DFT results

ScInN2 (R-3m), neutral N vacancy (next to 6 In), 32-atom cell, from the pure elements | PET-OMAD-S+D3(BJ) (machine-learned potential) | ΔEf 1.51 eV